DFT results

ScZrRuRh (P4mm) by r²SCAN → field gradient Vzz (Rh) -4.38 ×10²¹ V/m², field gradient's asymmetry (Rh) 0.00
Se5 Te1 Y4 (C2/m, monoclinic) by r2SCAN+rVV10 → field gradient Vzz (Te) -6.75 ×10²¹ V/m², field gradient's asymmetry (Te) 0.97
Ge1 Pd1 Te3 (C2/m, monoclinic) by r2SCAN+rVV10 → field gradient Vzz (Ge) -1.09 ×10²¹ V/m², field gradient's asymmetry (Ge) 0.03, quadrupole coupling size (Ge) 5.17 MHz, highest NQR line (Ge) 0.862 MHz
C10H12MnO4P (P-1, triclinic) by r2SCAN+rVV10 → field gradient Vzz (Mn) -0.99 ×10²¹ V/m², field gradient's asymmetry (Mn) 0.88, quadrupole coupling size (Mn) 7.86 MHz, highest NQR line (Mn) 2.12 MHz, field gradient Vzz (P) 3.82 ×10²¹ V/m², field gradient's asymmetry (P) 0.65
In1 Mg2 Sn2 Sr1 (P-3m1, trigonal) by r²SCAN → field gradient Vzz (Sr) 0.69 ×10²¹ V/m², field gradient's asymmetry (Sr) 0.00, quadrupole coupling size (Sr) 5.10 MHz, highest NQR line (Sr) 0.850 MHz, field gradient Vzz (Mg) 0.32 ×10²¹ V/m², field gradient's asymmetry (Mg) 0.00
Cr2 Gd1 O8 Y1 (I-4m2, tetragonal) by r2SCAN+U → field gradient Vzz (Gd) 2.38 ×10²¹ V/m², field gradient's asymmetry (Gd) 0.00, quadrupole coupling size (Gd) 73.2 MHz, highest NQR line (Gd) 36.6 MHz, field gradient Vzz (Y) 3.37 ×10²¹ V/m², field gradient's asymmetry (Y) 0.00
Na2MgHfTe4 (P2/m) by r2SCAN+rVV10 → field gradient Vzz (Mg) 0.63 ×10²¹ V/m², field gradient's asymmetry (Mg) 0.13, quadrupole coupling size (Mg) 3.04 MHz, highest NQR line (Mg) 0.910 MHz, field gradient Vzz (Hf) -9.04 ×10²¹ V/m², field gradient's asymmetry (Hf) 0.47
As1 S1 Tm1 (Pnma, orthorhombic) by r²SCAN → field gradient Vzz (As) -30.1 ×10²¹ V/m², field gradient's asymmetry (As) 0.14, quadrupole coupling size (As) 227 MHz, highest NQR line (As) 114 MHz, field gradient Vzz (S) -2.64 ×10²¹ V/m², field gradient's asymmetry (S) 0.12
Nb2 O6 U1 (C2/m, monoclinic) by r2SCAN+U → field gradient Vzz (Nb) -1.99 ×10²¹ V/m², field gradient's asymmetry (Nb) 0.33, quadrupole coupling size (Nb) 15.4 MHz, highest NQR line (Nb) 2.54 MHz
B2 Ru1 V2 (P4/mbm, tetragonal) by r²SCAN → field gradient Vzz (V) 1.62 ×10²¹ V/m², field gradient's asymmetry (V) 0.21, quadrupole coupling size (V) 2.03 MHz, highest NQR line (V) 0.434 MHz, field gradient Vzz (Ru) 10.6 ×10²¹ V/m², field gradient's asymmetry (Ru) 0.00
Ca3 O8 P2 (P2_1/c, monoclinic) by r²SCAN → field gradient Vzz (P) -0.80 ×10²¹ V/m², field gradient's asymmetry (P) 0.19
Br6 Cs1 Mg1 Tl1 (P312, trigonal) by r2SCAN+rVV10 → field gradient Vzz (Cs) -6.03 ×10²¹ V/m², field gradient's asymmetry (Cs) 0.00, quadrupole coupling size (Cs) 0.500 MHz, highest NQR line (Cs) 0.107 MHz, field gradient Vzz (Tl) 0.26 ×10²¹ V/m², field gradient's asymmetry (Tl) 0.00
As6 Cu1 Ni1 (C2/m, monoclinic) by r²SCAN → field gradient Vzz (Ni) -0.96 ×10²¹ V/m², field gradient's asymmetry (Ni) 0.56, quadrupole coupling size (Ni) 3.78 MHz, highest NQR line (Ni) 1.99 MHz, field gradient Vzz (Cu) 0.92 ×10²¹ V/m², field gradient's asymmetry (Cu) 0.14
Mg1 Pd5 (Cmmm, orthorhombic) by r²SCAN → field gradient Vzz (Mg) 0.18 ×10²¹ V/m², field gradient's asymmetry (Mg) 0.06, quadrupole coupling size (Mg) 0.854 MHz, highest NQR line (Mg) 0.256 MHz
Al2 Ge1 Mn3 (Cmmm, orthorhombic) by r²SCAN → field gradient Vzz (Al) -1.32 ×10²¹ V/m², field gradient's asymmetry (Al) 0.07, quadrupole coupling size (Al) 4.67 MHz, highest NQR line (Al) 1.40 MHz, field gradient Vzz (Ge) -2.97 ×10²¹ V/m², field gradient's asymmetry (Ge) 0.31
Cs2NpSnTe4 (P2/m) by r2SCAN+rVV10 → field gradient Vzz (Sn) 2.79 ×10²¹ V/m², field gradient's asymmetry (Sn) 0.16
C5H5NO2 (P2_12_12_1, orthorhombic) by r2SCAN+rVV10 → field gradient Vzz (N) -4.42 ×10²¹ V/m², field gradient's asymmetry (N) 0.58, quadrupole coupling size (N) 2.18 MHz, highest NQR line (N) 1.96 MHz
In1 Rh2 Ta1 (P4/mmm, tetragonal) by r²SCAN → field gradient Vzz (In) -3.86 ×10²¹ V/m², field gradient's asymmetry (In) 0.00, quadrupole coupling size (In) 72.1 MHz, highest NQR line (In) 12.0 MHz
Ag2BiMnS4 (Pmn21) by r²SCAN → field gradient Vzz (Ag) 3.21 ×10²¹ V/m², field gradient's asymmetry (Ag) 0.29, field gradient Vzz (Bi) -3.71 ×10²¹ V/m², field gradient's asymmetry (Bi) 0.86, quadrupole coupling size (Bi) 37.9 MHz, highest NQR line (Bi) 5.92 MHz
B1 Co1 Pt1 (Fdd2, orthorhombic) by r²SCAN → field gradient Vzz (Co) 4.35 ×10²¹ V/m², field gradient's asymmetry (Co) 0.52, quadrupole coupling size (Co) 44.1 MHz, highest NQR line (Co) 9.20 MHz, field gradient Vzz (B) -0.22 ×10²¹ V/m², field gradient's asymmetry (B) 0.70
B10 Ca2 Pt1 (Pbam, orthorhombic) by r²SCAN → field gradient Vzz (Ca) 1.25 ×10²¹ V/m², field gradient's asymmetry (Ca) 0.19, quadrupole coupling size (Ca) 1.24 MHz, highest NQR line (Ca) 0.264 MHz
N2 Ti4 Zn1 (Cmcm, orthorhombic) by r²SCAN → field gradient Vzz (Zn) 2.78 ×10²¹ V/m², field gradient's asymmetry (Zn) 0.44, quadrupole coupling size (Zn) 8.19 MHz, highest NQR line (Zn) 2.37 MHz, field gradient Vzz (N) -0.49 ×10²¹ V/m², field gradient's asymmetry (N) 0.52
Cu1 Mn1 Rb1 S2 (I-4m2, tetragonal) by r²SCAN → field gradient Vzz (Rb) -2.02 ×10²¹ V/m², field gradient's asymmetry (Rb) 0.01, quadrupole coupling size (Rb) 6.52 MHz, highest NQR line (Rb) 3.26 MHz, field gradient Vzz (Cu) 0.06 ×10²¹ V/m², field gradient's asymmetry (Cu) 0.05
Ca2 Co2 Ge2 N1 (C2/m, monoclinic) by r²SCAN → field gradient Vzz (N) -2.13 ×10²¹ V/m², field gradient's asymmetry (N) 0.53, quadrupole coupling size (N) 1.05 MHz, highest NQR line (N) 0.930 MHz